DFT results

DFT-r2SCAN predicts that Ti2VPd (space group P4/mmm, tetragonal) has a magnetic moment per atom of 0.00 μB per atom.
DFT-r2SCAN predicts that MgVPt2 (space group P4/mmm, tetragonal) has a magnetic moment per atom of 0.00 μB per atom.